First-principles data

When Pt8Ag [P-31m, trigonal] is calculated with SevenNet-l3i5 (machine-learned potential), the elastic constant C44 is 48.86 GPa, the Poisson's ratio (Hill average) is 0.380, the longitudinal speed of sound in a polycrystal is 3.834 km/s, the transverse speed of sound in a polycrystal is 1.688 km/s and the elastic Debye temperature is 225.9 K.

When SrCaZnN2 [I4mm, tetragonal] is calculated with SevenNet-0 (machine-learned potential), the elastic constant C44 is 20.43 GPa, the Poisson's ratio (Hill average) is 0.290, the longitudinal speed of sound in a polycrystal is 5.039 km/s, the transverse speed of sound in a polycrystal is 2.739 km/s and the elastic Debye temperature is 347.3 K.

We ran SevenNet-l3i5 (machine-learned potential) on Mg2AgGaSe4 [I-42m, tetragonal] and found that its elastic constant C44 is 20.72 GPa, its highest zone-centre vibration of the computed cell is 263.5 cm⁻¹, its Poisson's ratio (Hill average) is 0.349, its longitudinal speed of sound in a polycrystal is 3.929 km/s, its transverse speed of sound in a polycrystal is 1.892 km/s and its elastic Debye temperature is 212.4 K.

When Ag2Cu3 [I4/mmm] is calculated with EAM (force field), the elastic constant C44 is 62.04 GPa, the Poisson's ratio (Hill average) is 0.391, the longitudinal speed of sound in a polycrystal is 4.075 km/s, the transverse speed of sound in a polycrystal is 1.727 km/s and the elastic Debye temperature is 239.1 K.